Simulation summary

LAK on r²SCAN geometries predicts that an O atom (bonded to 1 In and 3 Zn; 3.92 Å from the defect) at an O vacancy (charge +2; the missing O was bonded to 1 Ga and 2 Zn; nearest metals Zn at 2.2 Å, Ga at 2.3 Å, Zn at 2.5 Å, Zn at 3.1 Å and Ga at 3.7 Å) in amorphous InGaZnO4 of low density (5.53 g/cm³) (remark: such values missed their lab check; a learned potential made the glass) has a NQCC C_Q for ¹⁷O of 1.69 MHz.